Calculated properties

Bi24PdAs7S48 (P1); r2SCAN+rVV10; volumetric mass density: 5.84 g/cm3; energy above the lowest-energy combination of other phases: 59 meV atom⁻¹; atomization energy per atom: 3.27 eV atom⁻¹
Ba7Ge(O2)8 (P1), no spin; PBE0; volumetric mass density: 5.32 g/cm3
orthorhombic Ba2ZnS3 (Pnma); r2SCAN+rVV10; volumetric mass density: 4.57 g/cm3; energy above the lowest-energy combination of other phases: -26 meV atom⁻¹; atomization energy per atom: 4.54 eV atom⁻¹; vs expt.: density 4.52 g/cm³ (orthorhombic, calculated from lattice parameters)
Sr17MgCu18P18 (P-3m1); HSE06; volumetric mass density: 4.79 g/cm3; energy above the lowest-energy combination of other phases: 13 meV atom⁻¹
rhombohedral Li15Ba2Al2 (R-3m); r2SCAN+rVV10; volumetric mass density: 1.58 g/cm3; energy above the lowest-energy combination of other phases: 31 meV atom⁻¹; atomization energy per atom: 1.93 eV atom⁻¹; electronic density of states at the Fermi level N(E_F): 0.35 per eV per atom
tetragonal Rh3ZnAl2 (P4/mmm); r2SCAN; volumetric mass density: 8.97 g/cm3; energy above the lowest-energy combination of other phases: -4 meV atom⁻¹; atomization energy per atom: 5.15 eV atom⁻¹; electronic density of states at the Fermi level N(E_F): 0.21 per eV per atom
hexagonal LaPdPt3B (P6/mmm); r2SCAN; volumetric mass density: 13.94 g/cm3; energy above the lowest-energy combination of other phases: -28 meV atom⁻¹; atomization energy per atom: 6.08 eV atom⁻¹; electronic density of states at the Fermi level N(E_F): 0.32 per eV per atom
monoclinic AuTl5Bi2 (C2/c); r2SCAN; volumetric mass density: 11.20 g/cm3; energy above the lowest-energy combination of other phases: 11 meV atom⁻¹; atomization energy per atom: 2.32 eV atom⁻¹; electronic density of states at the Fermi level N(E_F): 0.43 per eV per atom
LaIn2 (Imma); r2SCAN; volumetric mass density: 7.17 g/cm3; energy above the lowest-energy combination of other phases: -14 meV atom⁻¹; atomization energy per atom: 3.58 eV atom⁻¹; electronic density of states at the Fermi level N(E_F): 0.43 per eV per atom
SnMo31S64 (P-6m2); r2SCAN+rVV10; volumetric mass density: 4.89 g/cm3; energy above the lowest-energy combination of other phases: 39 meV atom⁻¹; atomization energy per atom: 4.96 eV atom⁻¹
triclinic BaV8O21 (P-1); HSE06; volumetric mass density: 3.66 g/cm3; energy above the lowest-energy combination of other phases: 24 meV atom⁻¹
hexagonal Ti3Rh2Cd3 (P-62m); r2SCAN; volumetric mass density: 8.29 g/cm3; energy above the lowest-energy combination of other phases: 29 meV atom⁻¹; atomization energy per atom: 3.93 eV atom⁻¹; electronic density of states at the Fermi level N(E_F): 0.52 per eV per atom